| Crystal | Symmetry | Functional | 11 component of the elastic stiffness tensor in Voigt notation [GPa] | 12 component of the elastic stiffness tensor in Voigt notation [GPa] | 13 component of the elastic stiffness tensor in Voigt notation [GPa] | 22 component of the elastic stiffness tensor in Voigt notation [GPa] | 23 component of the elastic stiffness tensor in Voigt notation [GPa] | 33 component of the elastic stiffness tensor in Voigt notation [GPa] |
|---|---|---|---|---|---|---|---|---|
| Sn2O(CN2) | Pccn | DFT (r2SCAN) | 26.9 | 19.7 | 6.7 | 77.6 | 12.9 | 82.8 |